Computed values

Within r2SCAN+rVV10, MoS2 (space group #194) (2H polytype, [10-10] uniaxial tension, all other stress components zero) is found to have a [-12-10] lateral strain at a longitudinal tensile strain of 1% of -0.3 %, a [-12-10] lateral strain at a longitudinal tensile strain of 2.5% of -0.6 %, a [-12-10] lateral strain at a longitudinal tensile strain of 5% of -1.1 %, a [-12-10] lateral strain at a longitudinal tensile strain of 7.5% of -1.6 %, a [-12-10] lateral strain at a longitudinal tensile strain of 10% of -2.1 % and a [-12-10] lateral strain at a longitudinal tensile strain of 12.5% of -2.6 %.

Within one-shot HSE06 on r2SCAN+rVV10 orbitals and geometries, a freestanding (001)-oriented antipolar Pbca ZrO2 thin film with a thickness of 6 cation layers (Miller indices referred to a 10.1 × 5.3 × 5.1 Å cell, clean surfaces, 2 La substituting for Zr and 1 O vacancy per 53 Å² cell, dopants in the central layers) (remark: not checked against measurements; the doped film is only metastable) is found to have a La solution energy with hexagonal La2O3 as reactant and monoclinic ZrO2 as product of 0.301 eV per La.

Br replacing Se (Br_Se) in Ge4SeS3 (space group #2) (alloy with an ordered atomic arrangement) was studied in r2SCAN+rVV10, where its number of unpaired electrons (q = +1) equals 0.0, its number of unpaired electrons (q = 0) equals 1 and its local magnetic moment on the Br atom in charge state 0, within its PAW sphere equals 0.01 μB.

Sn migration by the vacancy mechanism in Ti2AlC (space group P63/mmc) (on Al's site, paired with a vacancy of Al) was studied in r²SCAN (remark: this method missed its lab check), where its E_a for diffusion at constant c_v equals 0.72 eV.

Au on Hf's site in HfZrO4 (space group P21) (an ordered alloy, in the growth that favours it most, with chemical potentials relative to the elements of 0 eV for Au and -9.21 eV for Hf) was studied in r2SCAN with HSE06 band edges (remark: not checked against measurements), where its defect formation energy of the +1 charge state for E_F at the valence band edge equals 2.10 eV, its defect formation energy of the 0 charge state for E_F at the valence band edge equals 3.46 eV, its defect formation energy of the -1 charge state for E_F at the valence band edge equals 5.11 eV, its defect formation energy of the -2 charge state for E_F at the valence band edge equals 8.12 eV, its defect formation energy of the -3 charge state for E_F at the valence band edge equals 11.39 eV and its formation energy with the Fermi level at midgap equals 2.25 eV.

Within r²SCAN, migration of the Nb interstitial in HfB2 (space group #191) (remark: not checked against measurements; may not be converged with the cell's size) is found to have a solution energy at the highest saddle point, relative to bulk Nb of 16.25 eV.

Within PBEsol, the band of the antisymmetric C-H stretch of CH3 bonded to Ge (2 modes per cell) at the reacting site before the step CH3* + H* → CH4(g) (at two bonded surface atoms (Ge-CH3 and Ge-H)) on (110)-oriented silicon with hydrogen surface termination outside the reaction site (in-plane cell area of 1.3 nm²) is found to have an intensity-weighted mean harmonic frequency of 3066 cm⁻¹.

Within transition-state theory on r2SCAN+rVV10, the etch step (*Ge)2(*GeH)Ge(SH) + HF(g) + H2O(g) → (*Ge)(*GeH)GeF(SH) + *GeH + H2O(g) (HF breaking the Ge-Ge back bond, with H2O as the proton's relay) on Ge(100)-(2×1), with one SH and one H on each dimer, and every SH on the same side of the row (at a site where one Ge atom starts bonded to S at 2.26, Ge at 2.45, Ge at 2.46, Ge at 2.50 Å, 1.28 nm² cell) (remark: this method missed its lab check on barriers) is found to have a lg(k/s⁻¹) at 25 °C, reactant already adsorbed of -18.2, a lg(k/s⁻¹) at 250 °C, reactant already adsorbed of -5.6 and a lg(k/s⁻¹) at 600 °C, reactant already adsorbed of 1.1.